When ordered InAs$_{0.5}$Sb$_{0.5}$ (P3m1) (pressurized to 4.5 GPa) is calculated with PET-OMAD-S (machine-learned potential), the lowest optical phonon frequency at Γ (imaginary shown as negative) is 26.77 1/cm.
We ran GGA-PBE on TiMo$_6$Al (Pm-3) (+1.5% uniaxial deformation along [111]) and found that its a is 5.012 Å, its density is 8.582 g/cm³, its mean NN distance is 2.575 Å, its minimum distance from Al to its nearest neighbors is 2.789 Å, its longest Al–neighbour distance in the first coordination sphere is 2.816 Å and its mean lateral strain ε$_{lat}$ is -0.514 %.
When Sn2GeSiO8 (Cmm2) is calculated with SevenNet-l3i5 (machine-learned potential) (remark: without LO-TO splitting), the maximum zone-center phonon frequency (no LO-TO splitting) is 794 1/cm.
When CuPt-ordered Ga2AsSb (R3m) (-1.5% uniaxial strain along [0001]) is calculated with GGA-PBEsol, the mean lateral strain ε$_{lat}$ is 0.320 %.
When VCr$_2$Sn (Fm-3m) is calculated with GGA-PBEsol (remark: doubtful), the N(E) within ~0.2 eV of E$_F$ is 0.411 states/eV per atom, the mean Fermi speed is 1.777 10⁵ m/s, the spin polarization P close to the Fermi level is -75.69 %, the polycrystalline shear modulus in the Voigt-Reuss-Hill approximation is 81.38 GPa, the E$_{Hill}$ is 210.3 GPa and the second-order elastic constant C$_{11}$ is 262.1 GPa.
We ran GGA-PBEsol on HfTi$_2$VO$_8$ (P2/m) and found that its E$_{form}$ is -3.04 eV/atom.
When ordered Ga$_{0.5}$Al$_{0.5}$As$_{0.5}$Sb$_{0.5}$ (Pmm2) (biaxially strained by -2% in the (001) plane) is calculated with GGA-PBE, the E$_{strained}$ − E$_{unstrained}$ is 6.414 meV atom⁻¹ and the direction-averaged in-plane stress σ$_{ip}$ (positive for tension) is -1.926 GPa.
We ran DFT-LDA on FeTe (iron monotelluride) (Cmme) (biaxially strained by +1.2% in the (001) plane) and found that its N(E) within ~0.4 eV of E$_F$ is 0.839 states/eV per atom and its largest local spin magnetic moment μ$_{spin}$ is 1.851 μ_B. In experiments on unstrained FeTe (P4/nmm), the ordered moment is 2 μB (for Fe, approximate, slightly off-stoichiometric).
When ordered SrZr$_{0.5}$Ti$_{0.5}$O$_3$ (Amm2) (pressurized to 8 GPa) is calculated with r²SCAN, the calculated min. direct gap is 3.306 eV.
When Bi$_2$FeAlO$_6$ (R3) (biaxially strained by +1.6% in the (11-20) plane) is calculated with GGA-PBE, the cell parameter along the c axis is 14.10 Å, the density is 7.862 g/cm³, the mean NN distance is 1.998 Å, the minimum distance from Fe to its nearest neighbors is 1.957 Å, the longest Fe–neighbour distance in the first coordination sphere is 2.303 Å and the lattice strain Δd/d$_0$ of the (11-20) planes is -0.964 %.
We ran r²SCAN on Li$_2$Sr$_6$SbAsO$_{12}$ (R-3) (biaxially strained by +1.6% in the (11-20) plane) and found that its cell parameter along the c axis is 11.24 Å, its density is 5.057 g/cm³, its mean NN distance is 2.101 Å, its minimum distance from As to its nearest neighbors is 1.873 Å, its longest As–neighbour distance in the first coordination sphere is 1.879 Å and its lattice strain Δd/d$_0$ of the (11-20) planes is -0.994 %.
We ran PBEsol+D3 on PbBe$_2$Ge$_2$ (P4/nmm) and found that its calculated VBM–CBM gap is 0.00 eV.